[r2SCAN meta-GGA] cubic Laves phase Co₂La: lowest optical phonon at the zone centre (negative if imaginary) = 97.72 cm⁻¹
[DFT (PBEsol)] MnCsSe₂ (I4̄m2, No. 119): volume = 28.8 Å³/atom